First-principles data

Q: What does HSE06 give for antimony on the aluminum site in ordered Ga$_{0.25}$Al$_{0.75}$P (P-43m) (an ordered alloy)?
A: The highest stable charge is 2 e and the lowest stable charge is 0.00 e.

Task: estimate the HSE06 result for interstitial Li in FeSi-type RuSi (P213) (remark: a lower state may be missing; the carriers may be the host's own; a further charge may be stable; this method missed its lab check).
Answer: highest stable charge 1 e and lowest stable charge 0.00 e

Task: estimate the HSE06 result for an interstitial platinum atom in cubic Sc$_2$O$_3$ (Ia-3) (remark: a further charge may be stable; a lower state may be missing; this method missed its lab check).
Answer: highest stable charge 4 e

Q: What does r2SCAN with HSE06 band edges give for nitrogen on the oxygen site in HfSiO$_4$ (I4$_1$/amd) (remark: a further charge may be stable; the carriers may be the host's own; a charge may not be stable; this method missed its lab check)?
A: The highest stable charge is 5 e.

Task: estimate the DD-RSH-CAM result for tantalum on the aluminum site in ordered Ga$_{0.875}$Al$_{0.125}$As (F-43m) (an ordered alloy) (remark: a charge may not be stable).
Answer: highest stable charge 2 e

Q: What does HSE06 give for Co on Ga's site in CuAu-ordered GaAlAs2 (P-4m2) (an ordered alloy) (remark: this method missed its lab check)?
A: The highest stable charge is 0.00 e and the lowest stable charge is -1 e.

Task: estimate the r2SCAN+rVV10 with HSE06 band edges result for Er on Ge's site in Ge4Se3S (P-1) (an ordered alloy, on the 2i site with 1 S + 2 Se neighbours at a mean 2.53 Å) (remark: a further charge may be stable; this method missed its lab check).
Answer: highest stable charge 1 e and lowest stable charge 0.00 e

Task: estimate the DD-RSH-CAM result for antimony on the phosphorus site in ordered In$_{0.5}$Al$_{0.5}$P (P-4m2).
Answer: highest stable charge 1 e and lowest stable charge 0.00 e

Task: estimate the r2SCAN with HSE06 band edges result for beryllium on the magnesium site in ordered Mg$_{0.5}$Zn$_{0.5}$O (Pmc2$_1$) (an ordered alloy).
Answer: highest stable charge 1 e and lowest stable charge 0.00 e

Task: estimate the r2SCAN+rVV10 with HSE06 band edges result for oxygen on the tellurium site in ordered Mg$_{0.75}$Cd$_{0.25}$Te (P-43m) (an ordered alloy) (remark: a charge may not be stable).
Answer: highest stable charge 1 e and lowest stable charge -2 e

Q: What does HSE06 give for beryllium on the cadmium site in zinc-blende CdS (remark: a charge may not be stable; a further charge may be stable)?
A: The highest stable charge is 2 e and the lowest stable charge is 0.00 e.

Q: What does r2SCAN with HSE06 band edges give for an interstitial potassium atom in ordered Hf$_{0.5}$Zr$_{0.5}$O$_2$ (Cmmm) (remark: a lower state may be missing; the carriers may be the host's own; a further charge may be stable)?
A: The highest stable charge is 1 e and the lowest stable charge is 0.00 e.

Q: What does HSE06 give for an interstitial platinum atom in ordered Mg$_{0.5}$Zn$_{0.5}$Se (P-4m2) (an ordered alloy) (remark: a lower state may be missing; this method missed its lab check)?
A: The highest stable charge is 2 e and the lowest stable charge is 0.00 e.

Q: What does DD-RSH-CAM give for Pd on Bi's site in BiSbTe3 (P2/m) (an ordered alloy) (remark: this method missed its lab check)?
A: The highest stable charge is 0.00 e.

Task: estimate the HSE06 result for an interstitial tantalum atom in ordered In$_{0.25}$Al$_{0.75}$As (P-43m) (an ordered alloy) (remark: a lower state may be missing; this method missed its lab check).
Answer: highest stable charge 2 e

Task: estimate the r2SCAN+rVV10 with HSE06 band edges result for chromium on the aluminum site in ordered AlSb$_{0.5}$As$_{0.5}$ (P-4m2) (an ordered alloy) (remark: this method missed its lab check).
Answer: highest stable charge 1 e and lowest stable charge -1 e